First-principles data

r2SCAN+rVV10 gives Sr2In2Bi2As (#12) a formation energy of -0.7 eV/atom.
r2SCAN+rVV10 gives PaHIBr (R3m) a volume of 25 Å³/atom.
r2SCAN predicts that CaTcO4 (I41/a) has an energy above hull of 0.0 meV/atom, a cohesive energy of 5.54 eV/atom and a density of 4.32 g/cm³.
r2SCAN gives In3GeO6 (#36) a mean Bader charge (In) of 1.83 e, a mean Bader charge (Ge) of 2.33 e and a mean Bader charge (O) of -1.30 e.
r2SCAN+U predicts that Sr4CoNbO8 (Cmmm) has a volume of 13 Å³/atom.
r2SCAN gives K5BaH7 (#63) an electrons per atom (filled shells, K 3p) of 6.0, a band centre from the valence band top (filled shells, K 3p) of -12.84 eV, an electrons per atom (filled shells, Ba 5p) of 6.0, a band centre from the valence band top (filled shells, Ba 5p) of -11.68 eV, an electrons per atom (filled shells, H 1s) of 1.6 and a band centre from the valence band top (filled shells, H 1s) of -0.41 eV.
r2SCAN+rVV10 predicts that ordered MoTe0.5Se1.5 (#156) has a nearest neighbours (Mo–Se) of 2.53 Å and a nearest neighbours (Mo–Te) of 2.70 Å.
r2SCAN+rVV10 gives C8H26Br6O4S4Te (#2) an electrons per atom (filled shells, Te 5s) of 2.0, a band centre from the valence band top (filled shells, Te 5s) of -10.65 eV, an electrons per atom (filled shells, Te 5p) of 2.4, a band centre from the valence band top (filled shells, Te 5p) of -4.08 eV, an electrons per atom (filled shells, S 3p) of 2.7 and a band centre from the valence band top (filled shells, S 3p) of -4.74 eV.
r2SCAN predicts that BaCu2GaSn (P4/nmm) has an electrons per atom (filled shells, Ga 4p) of 2.8, a band centre from the Fermi level (filled shells, Ga 4p) of -2.34 eV, an electrons per atom (filled shells, Sn 5s) of 1.6, a band centre from the Fermi level (filled shells, Sn 5s) of -7.16 eV, an electrons per atom (filled shells, Sn 5p) of 3.1 and a band centre from the Fermi level (filled shells, Sn 5p) of -2.73 eV.
r2SCAN gives Y3ScGa12 (#123) a volume of 19 Å³/atom.
r2SCAN gives BaZn3Ga2 (#12) a permittivity at 633 nm (ε1) of 2.6 and a permittivity at 633 nm (ε2) of 33.
r2SCAN+U shifted to the HSE06 gap gives pyrochlore Mn2Sc2O7 a refractive index at long wavelengths of 2.46, an electronic permittivity of 6.07, a refractive index at 589 nm of 2.61, a Abbe number of 12, an onset of direct absorption at 1 per μm of 2.95 eV and a calculated onset above band gap of 0.06 eV.
r2SCAN predicts that PrGdAg2O4 (#164) has a formation energy of -2.3 eV/atom.
r2SCAN gives pyrochlore lutetium stannate an electron density of states mass of 0.34 m_e, an effective density of conduction states at 300 K of 4.9e+18 per cm³, a distance to the next conduction band of 1.97 eV, a hole mass of 1.9 m_e, a hole density of states mass of 4.8 m_e and an effective density of valence states at 300 K of 2.6e+20 per cm³.
r2SCAN gives LaYPdAu (#216) an electrons per atom (filled shells, Pd 4d) of 9.3, a band centre from the Fermi level (filled shells, Pd 4d) of -3.14 eV, an electrons per atom (filled shells, Au 5d) of 9.5 and a band centre from the Fermi level (filled shells, Au 5d) of -5.13 eV.
r2SCAN+rVV10 predicts that LuBr3 (lutetium bromide) (#12) has a mean Bader basin volume (Lu) of 13.9 Å³ and a mean Bader basin volume (Br) of 38.5 Å³.